Calculated properties

Compound  Space group  Method  Slope of ln(magnetic moment) vs. ln(volume)  Bulk modulus (K) [GPa]
Mg3CoPd2Sn3  No. 189  r2SCAN meta-GGA  2.68  89.0
SrY7  No. 225  r2SCAN meta-GGA  1.08  33.4
Fe3Pd2Pt  No. 65  r2SCAN meta-GGA  0.34  191
TaV2Fe3  No. 123  r2SCAN meta-GGA  2.76  141
HfFeCoGa  No. 216  r2SCAN meta-GGA  2.41  139
Ti2VFe  No. 123  r2SCAN meta-GGA  2.32  147
Y3MgC  Pm-3m  r2SCAN meta-GGA  -0.24  70.1
Ti2Fe2CoIrGa2  No. 115  r2SCAN meta-GGA  17.1  201
ScCoGe  No. 189  r2SCAN meta-GGA  1.50  116
Mn3ZnGa2  P4/mmm  r2SCAN meta-GGA  0.90  86.8
Mn5CuAl6  Cmmm  r2SCAN meta-GGA  1.04  98.8
ZrCrB4  Pbam  r2SCAN meta-GGA  2.75  245
NbV4Ir5  No. 123  r2SCAN meta-GGA  6.52  269
Y5Ga2Te  I4/mcm  r2SCAN meta-GGA  0.27  61.4
Y3ZrO  Pm-3m  r2SCAN meta-GGA  1.37  70.6
NbVAl  No. 74  r2SCAN meta-GGA  7.58  152
Ti3W  Fm-3m  r2SCAN meta-GGA  0.97  153
Y2MgRu3  P63/mmc  r2SCAN meta-GGA  1.90  122
Cr5GeB2  I4/mcm  r2SCAN meta-GGA  2.35  149
6H-perovskite Ba3BiRu2O9  -  r2SCAN meta-GGA  0.08  120
Ti4CoRh  P4/mmm  r2SCAN meta-GGA  2.38  155
MnRh5Al4  No. 123  r2SCAN meta-GGA  0.25  204
VNi2Ru  No. 123  r2SCAN meta-GGA  5.38  248
Co5Ga  Cmmm  r2SCAN meta-GGA  0.53  181
Ca2La2Mg3  No. 65  r2SCAN meta-GGA  1.08  24.5
SrCo4B4  No. 86  r2SCAN meta-GGA  1.47  194
Fe2Sb3As  Pm  r2SCAN meta-GGA  2.78  70.9
TiV4Fe5  No. 123  r2SCAN meta-GGA  2.53  113
NiHfON  No. 11  r2SCAN meta-GGA  8.65  173
YNi4Pd8  No. 139  r2SCAN meta-GGA  0.71  166
Ba4Ta3VO12  Im-3m  r²SCAN+U  1.18  163
ScNb2O6  P21/c  r2SCAN meta-GGA  1.13  205